Simulation summary

DFT (r2SCAN) predicts that HfAl4GeSb (space group Amm2) has a mass per unit volume of 5.63 g/cc, a decomposition energy (negative if stable) of 221 meV atom⁻¹, a cohesion energy of 3.99 eV per atom and a total DOS at the Fermi energy of 0.30 per eV per atom.